First-principles data

| Formula | Space group | Theory | Enthalpy of mixing ΔH_mix from the C2/m end members Cs2SrSn2S4 and Rb2SrSn2S4 [meV atom⁻¹] | mh* (harmonic average over directions) [m_e] |
|---|---|---|---|---|
| CsRbSrSn2S4 | Cm, no. 8 | PBEsol | 1.655 | 0.557 |